{"formula": "Ga₂GeMg₃O₈", "sg": "Cm, #8", "case": "Vac_O× (site 4 of 8), 28-atom simulation cell", "xc": "DSH", "calculated widest gap near the Fermi level [eV]": 4.352, "calculated gap between filled and empty levels [eV]": 4.352}
{"formula": "Al₂HfSc₄", "sg": "R3̄m, #166", "case": "(101̄1)-oriented surface, thickness t = 4.1 Å", "xc": "DFT-HSE06", "density of states within about 0.2 eV of the Fermi level [states/eV per atom]": 1.202}
{"formula": "Al₇AsP₆", "sg": "R3m, #160", "case": "Vac_Al× (site 7 of 7), 56-atom simulation cell", "xc": "DFT-PBEsol", "remark": "doubtful: the moment doesn't fit the electron count, so bands are partly filled on this k-mesh", "net spin moment of the cell [μB]": 1.222, "largest spin moment on one atom [μB]": 0.294}
{"formula": "LLF (LiLuF₄)", "sg": "I4₁/a, #88", "case": "(1 0 1)-oriented surface, thickness t = 9.2 Å", "xc": "r²SCAN+SOC", "remark": "doubtful: the cell's symmetry or starting geometry may have kept it from a lower structure", "surface energy [J/m²]": 1.16}
{"formula": "Al₂GaGeLa₂", "sg": "P6̄m2, #187", "xc": "PET-OMAD-S (machine-learned potential)", "bulk modulus [GPa]": 66}
{"formula": "Ca₂PtSrY", "sg": "P4/mmm, #123", "case": "Vac_Sr×, 30-atom simulation cell", "xc": "vdW-DF2", "density of states within about 0.4 eV of the Fermi level [states/eV per atom]": 0.799}
{"formula": "FeGe2", "sg": "I4/mcm", "case": "Sn substituting for Ge, 1 in 16", "xc": "DFT-r2SCAN", "lattice constant a [Å]": 5.995, "lattice constant c [Å]": 4.937, "mean distance from the doped site to its 15 nearest neighbours [Å]": 2.970, "change in volume per atom [%]": 2.758}
{"formula": "Al₃NiY", "sg": "Pnma, #62", "case": "(0 0 1)-oriented surface, thickness t = 15.8 Å", "xc": "DFT-r2SCAN", "calculated band gap [eV]": 0.00}